{"formula": "Bi2 Mg1 Rh2", "sg": "Pmmn", "xc": "r²SCAN", "calculated band-gap energy (incl. SOC) [eV]": 0.00}
{"formula": "Bi3 In3 Se8", "sg": "R-3m", "xc": "HSE06", "calculated band-gap energy (incl. SOC) [eV]": 0.00}
{"formula": "Ca2 Ga1 In1 N2", "sg": "P4mm", "xc": "HSE06", "calculated band-gap energy (incl. SOC) [eV]": 0.00}
{"formula": "Np1 P3 Zn3", "sg": "P63/mmc", "xc": "r²SCAN", "calculated band-gap energy (incl. SOC) [eV]": 0.00}
{"formula": "Al1 Co1 Cu1 Hf1", "sg": "P-3m1", "xc": "r²SCAN", "calculated band-gap energy (incl. SOC) [eV]": 0.00}
{"formula": "Hf2 Ir1 Mn3", "sg": "R-3m", "xc": "r²SCAN", "calculated band-gap energy (incl. SOC) [eV]": 0.00}
{"formula": "Au2 Ba3 In4", "sg": "C2/m", "xc": "r²SCAN", "calculated band-gap energy (incl. SOC) [eV]": 0.00}
{"formula": "Cu4 Hf1 Ir1", "sg": "F-43m", "xc": "r²SCAN", "calculated band-gap energy (incl. SOC) [eV]": 0.00}
{"formula": "Ag2Te (silver telluride)", "sg": "Pmmn", "xc": "r²SCAN", "calculated band-gap energy (incl. SOC) [eV]": 0.05, "observed": "Ag2Te (P21/c): band gap = 0.06 eV (bulk)"}
{"formula": "As1 S2 Sn6 Te3", "sg": "C2/m", "xc": "r2SCAN+rVV10", "calculated band-gap energy (incl. SOC) [eV]": 0.00}
{"formula": "Np4 Pu1 S5", "sg": "I4/m", "xc": "r²SCAN", "calculated band-gap energy (incl. SOC) [eV]": 0.00}
{"formula": "Ba8Bi3SbBr4", "sg": "R-3m", "xc": "r2SCAN+rVV10", "calculated band-gap energy (incl. SOC) [eV]": 0.59}
{"formula": "SbTe5", "sg": "P2/m", "xc": "r2SCAN+rVV10", "calculated band-gap energy (incl. SOC) [eV]": 0.00}
{"formula": "Au3 N2 Sc7", "sg": "Cmmm", "xc": "r²SCAN", "calculated band-gap energy (incl. SOC) [eV]": 0.00}
{"formula": "Ac2 Ce1 N4 Pa1", "sg": "P2/m", "xc": "r²SCAN", "calculated band-gap energy (incl. SOC) [eV]": 0.00}
{"formula": "MgCd7O8", "sg": "P3m1", "xc": "HSE06", "calculated band-gap energy (incl. SOC) [eV]": 1.44}